DFT results

Within transition-state theory on r2SCAN+rVV10, the reaction [C6H13S]* + Mo(CO)6 → [C6H13S]Mo(CO)5* + CO at a full inhibitor layer of hexanethiol (bound by HexSH + OH* → C6H13S* + H2O; 4.5 per nm²), less one molecule per cell, on OH-terminated amorphous Al2O3 (7.2 OH nm⁻²) (lateral cell area 1.11 nm², under 10 Pa of gas) (remark: not checked against measurements; one patch of a glass that a learned potential made; the slab has a lower form; with estimated vibrations) is found to have an Arrhenius Ea of the reaction from the adsorbed state at 250 °C of 2.42 eV, a log10(A / s⁻¹) for the reaction from the adsorbed state at 250 °C of 12.3, a log10 of the rate constant from the adsorbed state in s⁻¹ at 250 °C of -11.0, a common logarithm of the rate coefficient for the reverse process (per second) at 250 °C of 3.8 and a log10 γ (γ = reaction probability per collision) at 250 °C of -23.3.
The reaction O-H* + Ru(EtCp)2 → O-Ru(EtCp)* + EtCpH (Ru(EtCp)2 = bis(ethylcyclopentadienyl)ruthenium) at a full inhibitor layer of butyl(dimethylamino)dimethylsilane (bound by SiMe2(nBu)(NMe2) + H* → SiC6H15* + C2H7N; 2.1 per nm²), less one molecule per cell, on amorphous SiO2 with 4.1 OH per nm² (1.45 nm² cell, gas at 10 Pa) was studied in transition-state theory on ωB97M-V//r2SCAN+rVV10 (remark: not checked against measurements; an unconfirmed saddle; one patch of a glass that a learned potential made; the slab has a lower form; with estimated vibrations), where its Arrhenius Ea of the reaction from the adsorbed state at 250 °C equals 2.31 eV, its log10 of the rate constant from the adsorbed state in s⁻¹ at 250 °C equals -10.3, its common logarithm of the rate coefficient for the reverse process (per second) at 250 °C equals 7.3 and its log10 γ (γ = reaction probability per collision) at 250 °C equals -20.7.
The reaction HfCp(NMe2)3 → C11H22HfN3* + H* (by C-H scission; HfCp(NMe2)3 = (cyclopentadienyl)tris(dimethylamido)hafnium) at a full inhibitor layer of acetic acid (bound by AcOH → C2H3O2* + ½ H2; 7.6 per nm²), less one molecule per cell, on clean (0001) facet of Ru (lateral cell area 1.57 nm², under 10 Pa of gas) was studied in transition-state theory on r2SCAN+rVV10 (remark: not checked against measurements; with estimated vibrations), where its Arrhenius Ea of the reaction from the adsorbed state at 250 °C equals 1.17 eV, its log10(A / s⁻¹) for the reaction from the adsorbed state at 250 °C equals 8.4, its log10 of the rate constant from the adsorbed state in s⁻¹ at 250 °C equals -2.9 and its log10 γ (γ = reaction probability per collision) at 250 °C equals -16.8.
The reaction SiH2I2 → SiHI2* + H* at a full inhibitor layer of butanethiol (bound by BuSH → C4H9S* + ½ H2; 6.1 per nm²) on clean (111) facet of Cu (lateral cell area 1.48 nm², under 10 Pa of gas) was studied in transition-state theory on rev-vdW-DF2//r2SCAN+rVV10 (remark: not checked against measurements; a higher saddle may lie on the way; an unconfirmed saddle; other bonds change too; the inhibitors move aside, over an unknown barrier; with estimated vibrations), where its Arrhenius Ea of the reaction from the adsorbed state at 400 °C equals 2.44 eV, its log10 of the rate constant from the adsorbed state in s⁻¹ at 400 °C equals -4.1, its common logarithm of the rate coefficient for the reverse process (per second) at 400 °C equals 10.4 and its log10 γ (γ = reaction probability per collision) at 400 °C equals -19.9.
Within transition-state theory on HSE06-D3(BJ)//r2SCAN+rVV10, the reaction Si-H* + Ru(dmpd)2 → Si-Ru(dmpd)* + Hdmpd (with further changes of bonds; Ru(dmpd)2 = bis(2,4-dimethylpentadienyl)ruthenium) on Si(100)-(2×1) with H-Si-Si-H surface dimers (one H per dimer atom) (lateral cell area 1.18 nm², under 10 Pa of gas) (remark: r2SCAN+rVV10 missed its lab check on sticking probabilities; a lower path may exist; crowded by its periodic images; the saddle may be that of another motion; with estimated vibrations) is found to have an Arrhenius Ea of the reaction from the adsorbed state at 250 °C of 1.48 eV, a log10 of the rate constant from the adsorbed state in s⁻¹ at 250 °C of -4.4, a common logarithm of the rate coefficient for the reverse process (per second) at 250 °C of -2.1 and a log10 γ (γ = reaction probability per collision) at 250 °C of -15.9.
Within transition-state theory on r2SCAN+rVV10, the reaction [C2H3O2]* + Mo(NtBu)2(NMe2)2 → NMe2* + [C2H3O2]Mo(NtBu)2(NMe2)* (Mo(NtBu)2(NMe2)2 = bis(tert-butylimido)bis(dimethylamido)molybdenum) at a full inhibitor layer of acetic acid (bound by AcOH → C2H3O2* + ½ H2; 5.6 per nm²) on clean TiN(100) surface (lateral cell area 1.78 nm², under 10 Pa of gas) (remark: not checked against measurements; from a constrained structure, not a true saddle; its electronic state is in doubt; with estimated vibrations) is found to have an Arrhenius Ea of the reaction from the adsorbed state at 250 °C of 3.83 eV, a log10(A / s⁻¹) for the reaction from the adsorbed state at 250 °C of 8.6 and a log10 of the rate constant from the adsorbed state in s⁻¹ at 250 °C of -28.3.
Within transition-state theory on r2SCAN+rVV10, the reaction O-H* + Ru(tmm)(CO)3 → O-Ru(CO)3(tmm·H)* (Ru(tmm)(CO)3 = tricarbonyl(trimethylenemethane)ruthenium) on amorphous WO3 with 4.1 OH per nm² (a model of tungsten's native oxide) (1.46 nm² cell, gas at 10 Pa) (remark: this method missed its lab check on sticking probabilities; one patch of a glass that a learned potential made) is found to have an Arrhenius Ea of the reaction from the adsorbed state at 250 °C of 0.83 eV, a log10(A / s⁻¹) for the reaction from the adsorbed state at 250 °C of 12.6, a log10 of the rate constant from the adsorbed state in s⁻¹ at 250 °C of 4.6, a common logarithm of the rate coefficient for the reverse process (per second) at 250 °C of 1.8 and a log10 of the forward turnover frequency in s⁻¹ at 250 °C, neglecting the reverse reaction of -2.6.
Within transition-state theory on optB88-vdW//r2SCAN+rVV10, the reaction pyrrole → NC4H4* + H* (by N-H scission, opening one of the surface's Si-N bonds) on amorphous Si3N4 with 4.3 NH2 and 4.3 NH per nm² (1.16 nm² cell, gas at 10 Pa) (remark: r2SCAN+rVV10 missed its lab check on sticking probabilities; a lower path may exist; its edge-sharing tetrahedra may be unusually reactive; one patch of a glass that a learned potential made; the slab has a lower form) is found to have an Arrhenius Ea of the reaction from the adsorbed state at 250 °C of 1.40 eV, a log10 of the rate constant from the adsorbed state in s⁻¹ at 250 °C of -0.8, a common logarithm of the rate coefficient for the reverse process (per second) at 250 °C of 1.0 and a log10 of the forward turnover frequency in s⁻¹ at 250 °C, neglecting the reverse reaction of -5.7.
The reaction O-H* + Ru(tmm)(CO)3 → O-Ru(CO)3(tmm·H)* (Ru(tmm)(CO)3 = tricarbonyl(trimethylenemethane)ruthenium) at a full inhibitor layer of bis(dimethylamino)dimethylsilane (bound by SiMe2(NMe2)2 + H* → SiC4H12N* + C2H7N; 1.7 per nm²), less one molecule per cell, on OH-terminated amorphous HfO2 (6.7 OH nm⁻²) (lateral cell area 1.19 nm², under 10 Pa of gas) was studied in transition-state theory on rev-vdW-DF2//r2SCAN+rVV10 (remark: not checked against measurements; one patch of a glass that a learned potential made; with estimated vibrations), where its Arrhenius Ea of the reaction from the adsorbed state at 250 °C equals 1.59 eV, its log10 of the rate constant from the adsorbed state in s⁻¹ at 250 °C equals -3.7, its common logarithm of the rate coefficient for the reverse process (per second) at 250 °C equals 3.6 and its log10 of the forward turnover frequency in s⁻¹ at 250 °C, neglecting the reverse reaction equals -9.6.
The reaction O-H* + HfCl4 → O-HfCl3* + HCl on amorphous MoO3 with an OH density of 4.1 nm⁻², as a model of native Mo oxide (lateral cell area 1.46 nm², under 10 Pa of gas) was studied in transition-state theory on r2SCAN+rVV10 (remark: this method missed its lab check on sticking probabilities; one patch of a glass that a learned potential made), where its Arrhenius Ea of the reaction from the adsorbed state at 250 °C equals 0.34 eV, its log10(A / s⁻¹) for the reaction from the adsorbed state at 250 °C equals 12.6, its log10 of the rate constant from the adsorbed state in s⁻¹ at 250 °C equals 9.3, its common logarithm of the rate coefficient for the reverse process (per second) at 250 °C equals 11.7 and its log10 γ (γ = reaction probability per collision) at 250 °C equals -0.1.
Within transition-state theory on r2SCAN+rVV10, the reaction MoCl5 → MoCl5* (between the inhibitors) at a full inhibitor layer of 1-octanethiol (bound by OctSH → C8H17S* + ½ H2; 5.9 per nm²), less one molecule per cell, on clean (110) facet of Mo (lateral cell area 1.54 nm², under 10 Pa of gas) (remark: not checked against measurements; each molecule is taken to wait as the bound ion; from a constrained structure, not a true saddle; the adsorbed precursor is ionized, so this holds only at about one per cell; the inhibitors move aside, over an unknown barrier; the reference layer relaxed to a lower form; the top may be a constrained point on the way into the layer; with estimated vibrations) is found to have an Arrhenius Ea of the reaction from the adsorbed state at 400 °C of 1.08 eV, a log10(A / s⁻¹) for the reaction from the adsorbed state at 400 °C of 12.2 and a log10 of the rate constant from the adsorbed state in s⁻¹ at 400 °C of 4.1.
The reaction Hf(MeCp)2Me(OMe) → C14H19HfO* + H* (by C-H scission; Hf(MeCp)2Me(OMe) = methoxo(methyl)bis(methylcyclopentadienyl)hafnium) at a full inhibitor layer of acetic acid (bound by AcOH → C2H3O2* + ½ H2; 7.4 per nm²) on clean (110) facet of W (lateral cell area 1.48 nm², under 10 Pa of gas) was studied in transition-state theory on rev-vdW-DF2//r2SCAN+rVV10 (remark: not checked against measurements; from a constrained structure, not a true saddle; its electronic state is in doubt; the inhibitors move aside, over an unknown barrier; with estimated vibrations), where its Arrhenius Ea of the reaction from the adsorbed state at 250 °C equals 4.73 eV and its log10 of the rate constant from the adsorbed state in s⁻¹ at 250 °C equals -34.9.
Within transition-state theory on optB88-vdW//r2SCAN+rVV10, the reaction OH* + BuSH → SBu* + H2O (BuSH = butanethiol) on wurtzite-type CoO(0001) surface with a bridging OH coverage of 5.7 nm⁻² (model of the native oxide of Co) (lateral cell area 1.40 nm², under 10 Pa of gas) (remark: r2SCAN+rVV10 missed its lab check on sticking probabilities; includes a rearrangement of the surface; this method nearly closes the oxide's gap) is found to have an Arrhenius Ea of the reaction from the adsorbed state at 250 °C of 0.14 eV and a log10 of the rate constant from the adsorbed state in s⁻¹ at 250 °C of 11.2.
The reaction OH* + H2 → H* + H2O on amorphous RuO2 film on Ru(0001) bearing 3.8 OH/nm² (model of the native oxide on Ru) (lateral cell area 1.57 nm², under 10 Pa of gas) was studied in transition-state theory on optB88-vdW//r2SCAN+rVV10 (remark: r2SCAN+rVV10 missed its lab check on barriers; its electronic state is in doubt; one patch of a glass that a learned potential made), where its Arrhenius Ea of the reaction from the adsorbed state at 250 °C equals 0.60 eV, its log10 of the rate constant from the adsorbed state in s⁻¹ at 250 °C equals 6.4, its common logarithm of the rate coefficient for the reverse process (per second) at 250 °C equals 3.1 and its log10 γ (γ = reaction probability per collision) at 250 °C equals -8.0.
The reaction O-H* + HfCl4 → O-HfCl3* + HCl at a full inhibitor layer of bis(dimethylamino)dimethylsilane (bound by SiMe2(NMe2)2 + H* → SiC4H12N* + C2H7N; 2.3 per nm²), less one molecule per cell, on hydroxylated monoclinic ZrO2(-111), with 4.5 bridging OH per nm² (1.33 nm² cell, gas at 10 Pa) was studied in transition-state theory on rev-vdW-DF2//r2SCAN+rVV10 (remark: not checked against measurements; with estimated vibrations), where its Arrhenius Ea of the reaction from the adsorbed state at 250 °C equals 1.01 eV, its log10 of the rate constant from the adsorbed state in s⁻¹ at 250 °C equals 3.4, its common logarithm of the rate coefficient for the reverse process (per second) at 250 °C equals 7.6, its activation energy from the local Arrhenius slope for gaseous product desorption at 250 °C equals 0.27 eV, its 250 °C desorption rate constant of the gaseous product, as log10(k/s⁻¹) equals 12.6 and its log10 γ (γ = reaction probability per collision) at 250 °C equals 0.0.
Within transition-state theory on r2SCAN+rVV10, the reaction aniline → NHPh* + H* (by N-H scission, opening one of the surface's Si-Ge bonds) on Si0.5Ge0.5(100), with OH on each dimer's Si and H on its Ge, on alternate sides of the row (lateral cell area 1.22 nm², under 10 Pa of gas) (remark: this method missed its lab check on sticking probabilities; a higher saddle may lie on the way; one random arrangement of the alloy) is found to have an Arrhenius Ea of the reaction from the adsorbed state at 250 °C of 0.95 eV, a log10(A / s⁻¹) for the reaction from the adsorbed state at 250 °C of 12.0, a log10 of the rate constant from the adsorbed state in s⁻¹ at 250 °C of 2.9, a common logarithm of the rate coefficient for the reverse process (per second) at 250 °C of 1.1 and a log10 of the forward turnover frequency in s⁻¹ at 250 °C, neglecting the reverse reaction of -4.1.
Within transition-state theory on optB88-vdW//r2SCAN+rVV10, the reaction O-H* + HfCl4 → O-HfCl3* + HCl at a full inhibitor layer of pyridine (bound by pyridine + H* → C5H6N*; 1.4 per nm²), less one molecule per cell, on OH-terminated amorphous TiO2 (4.1 OH nm⁻²) (lateral cell area 1.46 nm², under 10 Pa of gas) (remark: not checked against measurements; one patch of a glass that a learned potential made; with estimated vibrations) is found to have an Arrhenius Ea of the reaction from the adsorbed state at 250 °C of 1.36 eV, a log10 of the rate constant from the adsorbed state in s⁻¹ at 250 °C of 0.0, a common logarithm of the rate coefficient for the reverse process (per second) at 250 °C of 10.1, an activation energy from the local Arrhenius slope for gaseous product desorption at 250 °C of 0.37 eV, a 250 °C desorption rate constant of the gaseous product, as log10(k/s⁻¹) of 12.2 and a log10 γ (γ = reaction probability per collision) at 250 °C of 0.0.